{"compound": "NiAs-type NbS(10-10) surface", "system": "14.1-Å-thick slab", "method": "DFT-LDA", "work function [eV]": 4.51}
{"compound": "GdPdIn(10-10) surface", "space_group": "No. 189", "system": "6.6-Å-thick slab", "method": "r2SCAN meta-GGA", "work function [eV]": 3.27}